Computed values

[HSE06 on r2SCAN geometries] melt-quenched amorphous InGaZnO4 (quench rate 3 K/ps), O atom (bonded to 1 In, 1 Ga and 2 Zn; 3.73 Å from the defect) at an O vacancy (charge 0; the missing O was bonded to 1 In, 1 Ga and 2 Zn; nearest metals Ga at 1.6 Å, Zn at 1.9 Å, Zn at 2.5 Å, In at 2.5 Å and Ga at 3.5 Å) (remark: such values missed their lab check; a learned potential made the glass): ¹⁷O quadrupolar coupling constant C_Q = 2.40 MHz